First-principles data

LuLiK2H6 [Fm-3m, No. 225] | HSE06 hybrid DFT | calculated band-gap energy 3.87 eV